[PET-OMat-S (machine-learned potential)] La3FeAl3Si2 in P-62m: shear modulus (Hill average) = 54.27 GPa, Young's modulus (Hill average) = 131.6 GPa, elastic constant C11 = 122.4 GPa, elastic constant C12 = 34.80 GPa, elastic constant C13 = 56.10 GPa, elastic constant C33 = 159.9 GPa
[DFT (LDA)] Mg2PtAg3O6(010) surface in C2/m, 13.8-Å-thick slab (remark: doubtful: it includes the strain energy of another functional's geometry): surface energy = 1.17 J/m2
[DFT-r2SCAN] Sc3AsTe2(010) surface in C2/c, 12.0-Å-thick slab: calculated band gap = 0.00 eV
[DFT-r2SCAN] MgAgSn in F-43m: calculated band gap = 0.00 eV
[r2SCAN+rVV10] Sr3FeSn2O9 in P-3m1 (remark: doubtful: it includes the strain energy of another functional's geometry): formation energy = -2.44 eV/atom
[DFT-HSE06] Cu2HgSiS2TeSe in P1: lattice constant a = 5.716 Å, lattice constant b = 5.724 Å, lattice constant c = 6.758 Å, density = 5.822 g/cm³, mean distance to the nearest neighbour = 2.312 Å, mean distance from Se to its 4 nearest neighbours = 2.495 Å
[DFT (LDA)] YAl3C3 in P63/mmc, Ge substituting for Al (3-fold site), 1 in 24 (remark: doubtful: it includes the strain energy of another functional's geometry): substitution energy = 1.54 eV
[MS-B86bl] CrB-type NbB in Cmcm, Ir substituting for Nb, 1 in 14: density of states within about 0.4 eV of the Fermi level = 0.322 states/eV per atom
[mBEEF] Y2Ir3PdGa4 in C222, Co(Ir) defect (4-fold site), on 1 of 9 sublattice sites: density of states within about 0.4 eV of the Fermi level = 0.523 states/eV per atom
[DFT-r2SCAN] Si5Ge4Sn in C2, Sb(Sn) defect, 16.7% Sb doping: mean distance from the doped site to its 4 nearest neighbours = 2.634 Å, change in volume per atom = -0.147 %
[DFT-r2SCAN] Y21Se13Cl in P3: lattice constant a = 10.32 Å, lattice constant c = 10.02 Å
[PET-OMat-S (machine-learned potential)] montebrasite (LiHAlPO5), Sb(P) defect, on 1 of 4 sublattice sites: substitution energy = 5.22 eV
[DFT-r2SCAN] Mg3Sc9O2 in P-3m1: lattice constant a = 6.397 Å, lattice constant c = 7.843 Å
[SevenNet-0 (machine-learned potential)] La2CoPtGe4 in Amm2: bulk modulus = 94 GPa
[rVV10] TiMo2TaS8 in P-6m2, Sb substituting for Mo, 1 in 6: lattice constant a = 3.346 Å, lattice constant c = 24.48 Å, mean distance from the doped site to its 6 nearest neighbours = 2.672 Å, change in volume per atom = 3.094 %
[DFT-r2SCAN] InSbTe2 in P4/mmm, Pb(Sb) defect, on 1 of 8 sublattice sites: substitution energy = -0.61 eV